According to rVV10, TlOsOCl4 (space group #12) (remark: without LO-TO splitting) has an ω_max(Γ) of 734 1/cm.